Simulation summary

| formula | symmetry | case | theory | remark | result |
|---|---|---|---|---|---|
| monoclinic Sn$_{5}$CdTe$_{6}$ | C2/m | - | PET-MAD-S 1.6 (machine-learned potential) | - | arithmetic mean of the Voigt and Reuss shear moduli 19.74 GPa; modulus of elasticity (Hill average) 50.75 GPa; largest normal-mode wavenumber at the simulation cell's Brillouin-zone center 118.6 1/cm; isotropic Poisson ratio (VRH) 0.285; longitudinal wave velocity of the polycrystalline aggregate 3.202 km s⁻¹; v$_{t}$ (polycrystal) 1.755 km s⁻¹ |
| CaAlAsO | P63mc | - | SevenNet-l3i5 (machine-learned potential) | - | mean atomic volume 19.0 A^3/atom |
| trigonal PtAu$_{2}$ | P$\bar{3}$m1 | (0001) surface, 14.1-Å-thick slab | DFT-LDA | - | workfunction 5.49 eV |
| tetragonal HfMoSi$_{4}$ | P4/mmm | (110) surface, 9.1-Å-thick slab | DFT (r2SCAN) | - | avg. NN distance r$_{NN}$ 2.584 Å; z$_{max}$ − z$_{min}$ of the slab's atomic positions 6.996 Å; shortest nearest-neighbor distance 2.502 Å |
| monoclinic La$_{3}$NTe$_{3}$ | C2/m | - | SevenNet-l3i5+D3(BJ) (machine-learned potential) | doubtful: the cell is unstable against strain in DFT | bulk elastic modulus 51 GPa |
| orthorhombic BiGaO$_{3}$ | Pmc2$_{1}$ | neutral O vacancy ($\mathrm{V_{O}}$) (site 1 of 3), 30-atom supercell, referenced to the pure elements | DFT (PBEsol) | - | defect formation energy 4.28 eV |
| Pd2AgSn4 | R-3m | - | hybrid DFT (HSE06) | - | calculated energy gap 0.00 eV |
| La3Co | Pnma | (100) surface, 6.9 Å film | DFT (r2SCAN) | - | workfunction 2.74 eV |
| monoclinic FeTa$_{2}$S$_{6}$ | C2/m | neutral S vacancy ($\mathrm{V_{S}}$) (site 2 of 3), supercell of 27 atoms | DFT (r2SCAN) | - | N(E) within ~0.4 eV of E$_{F}$ 0.254 states/eV per atom; spin polarisation of the electronic states near the Fermi level -9.14 %; net spin magnetisation per cell 7.928 μ_B; largest on-site spin moment 3.041 μ_B |
| Cu2MoBr6 | R-3 | sheet, 2 layers | r2SCAN+rVV10 | - | calculated energy gap 0.00 eV |
| monoclinic distrontium divanadate | C2/m | (110) surface, 17.6-Å-thick slab | mBEEF | - | electron affinity 2.95 eV |
| LaIrAl | Pnma | (010) surface, 8.5 Å film | r2SCAN+SOC | - | workfunction 2.84 eV |